Crystal; Symmetry; Functional; Result
monoclinic KCrSnSe4; Pm; r2SCAN+rVV10 shifted to the HSE06 gap; "zero-frequency electronic refractive index 2.70; electronic dielectric constant 7.28; index of refraction at 589 nm 3.02; birefringence Δn at long wavelengths 0.414; birefringence value (Δn) at λ = 589 nm 0.506; direct absorption onset at α = 1 μm⁻¹ 1.60 eV"
Tl2SbSe3; C2/m; r2SCAN+rVV10; "ħω_p 0.40 eV; root-mean-square Fermi velocity 2.54 ×10⁵ m/s; ρ·λ 830 ×10⁻¹⁶ Ω m²; minimum unscreened plasma frequency 0.36 eV; largest principal value of ωp 0.45 eV; ρλ along the most favorable axis 677 ×10⁻¹⁶ Ω m²"
triclinic AgIBr5; P-1; r2SCAN+rVV10; formation energy -0.11 eV/atom
Mg5ZnIn6; Immm; r²SCAN; formation energy -0.09 eV/atom